Gd2MoO6 (I41/acd); r²SCAN+U; K_0: 120 GPa
CsMgAlF6 (Imma); r²SCAN+rVV10; enthalpy of formation: -3.80 eV per atom
Ti2Pd9Pb (P4/mmm); r2SCAN; shear modulus μ: 74 GPa; Young's modulus of elasticity: 194 GPa
La2ZnO4 (Cmce); G0W0@r²SCAN; theoretical difference between the direct and fundamental G0W0 band gaps without excitonic effects: 0.00 eV
Sr2HgZn2(PO4)2(TeO3)2 (P21/c); HSE06; theoretical min. direct gap: 4.68 eV
NiAuIn2 (Fm-3m); r2SCAN; enthalpy of formation: -0.02 eV per atom
Ga2BiSb (I-42d); r2SCAN; enthalpy of formation: -0.13 eV per atom
WMo3Se8 (P-6m2), P at the Se position; r²SCAN+rVV10, against HSE06's band edges; acceptor CTL w.r.t. VBM: 0.04 eV; trap depth of the deepest defect level, relative to the nearest band edge: 0.04 eV
Gd7TmMo12O48 (Cm); r2SCAN (remark: 4f moments left out; the magnetic order is undecided); maximum local magnetic moment: 6.86 μB; magnetization: 0.07 T; magnetic energy difference ΔE = E_other − E_FM (lowest-energy other order): 0.0 meV per magnetic atom
RbHf2N3 (I4/mmm); HSE06; theoretical min. direct gap: 2.39 eV; theoretical SOC-corrected band gap: 2.28 eV
barium hexafluoroplumbate (R-3m); r2SCAN; shear modulus μ: 22 GPa; Young's modulus of elasticity: 58 GPa
Li32Ta31SbO64 (P-6m2); HSE06; theoretical bandgap energy: 1.42 eV
La2Ga2Si (Cmcm); r²SCAN+rVV10; K_0: 73 GPa
RbAs (P212121); r²SCAN+rVV10; elongation of the equilibrium crystal habit: 1.71; flatness of the crystal's equilibrium form: 1; Wulff-averaged surface energy: 0.32 J m⁻²; formation energy of a 5 nm nanoparticle: -0.484 eV per atom
TiTa3N6 (P21/m); r2SCAN; K_0: 277 GPa
pyrochlore indium germanate; HSE06; theoretical bandgap energy: 3.15 eV [measured: In2Ge2O7 (C2/m): band gap 4.43 eV]
PuMgRhIn3 (Pmma); r2SCAN; enthalpy of formation: -0.51 eV per atom
Hf4Al3 (20-21) (P6/mmm); r2SCAN; specific surface energy: 2.11 J m⁻²
Hf2BN (Cmcm); r2SCAN; cell volume per atom: 12.3 Å^3/atom
BaNpO4(OH)·H2O (P-1); r²SCAN+rVV10; enthalpy of formation: -2.21 eV per atom
Pb6SnO8 (F-43m); r2SCAN; K_0: 26 GPa
zirconium sulfate (Pnma); r²SCAN+rVV10; net magnetization: 0.00 μB/atom
RbGdO2 (R-3m); r2SCAN; enthalpy of formation: -2.86 eV per atom
CrFe2B4 (Immm); r2SCAN; maximum local magnetic moment: 1.65 μB; magnetization: 0.00 T; magnitude of the spin polarization at the Fermi level: 0.00 %; magnetic energy difference ΔE = E_other − E_FM (lowest-energy other order): -12 meV per magnetic atom
LiPdSn4 (105) (I4/mcm); r²SCAN+rVV10; specific surface energy: 0.62 J m⁻²
V2In (P4/nmm); r2SCAN; density ρ: 7.12 g/cm³; ΔE vs. competing phases: 96 meV/atom; cohesive energy (E_coh): 3.87 eV per atom; Fermi-level density of states: 0.57 per eV per atom
PtPb4 (Ccce); r2SCAN; shear modulus μ: 15 GPa; Young's modulus of elasticity: 42 GPa
rock salt tin telluride (Fm-3m), start: HSE06; GW (G0W0@HSE06); theoretical bandgap energy: 0.22 eV [measured: band gap 0.18 eV (NaCl type, at L)]
In31RuO32 (I4mm); r2SCAN; density ρ: 5.99 g/cm³; ΔE vs. competing phases: 69 meV/atom; cohesive energy (E_coh): 4.17 eV per atom
Co2Pd (I4/mmm); r2SCAN; enthalpy of formation: 0.05 eV per atom
anatase titanium dioxide (I41/amd); r2SCAN; position of the hole polaron level relative to the valence band edge: 1.27 eV; E_ST (hole): 0.355 eV
Tl2Hg5Te8 (I-4m2); r²SCAN+rVV10; energy cost of the most favourable interchange of two atoms of different species: 0.03 eV